DFT results

gallium arsenide, C–vacancy complex (C(As)–V(As)), M_tot = 0 μ_B at q = 0, M_tot = 1 μ_B at q = -1, metastable state at q = 0 by DD-r2SCAN (remark: one charge is never the lowest (negative U)) -> mass-weighted displacement ΔQ between the charge states (0/-1) 5.24 amu^½ Å, largest displacement of an atom between the charge states (0/-1) 0.58 Å
alpha-Al2O3 (space group R-3c), Ga on Al's site next to interstitial H, net spin 1 μB at charge 0 and 0 μB at charge -1 by r2SCAN (remark: one charge is never the lowest (negative U)) -> mass-weighted displacement ΔQ between the charge states (0/-1) 2.88 amu^½ Å, largest displacement of an atom between the charge states (0/-1) 0.27 Å